1. Pt2Si in I4/mmm, in shear on (010) along [100], other stresses relaxed: DFT-r2SCAN Pt–Pt distance for the most elongated Pt–Pt neighbor pair under 0% shear strain 2.788 Å, Pt–Pt distance for the most elongated Pt–Pt neighbor pair under 1.4% shear strain 2.808 Å, Pt–Pt distance for the most elongated Pt–Pt neighbor pair under 2.4% shear strain 2.825 Å, Pt–Pt distance for the most elongated Pt–Pt neighbor pair under 3% shear strain 2.833 Å, Pt–Pt distance for the most elongated Pt–Pt neighbor pair under 3.5% shear strain 2.841 Å, Pt–Pt distance for the most elongated Pt–Pt neighbor pair under 3.9% shear strain 2.849 Å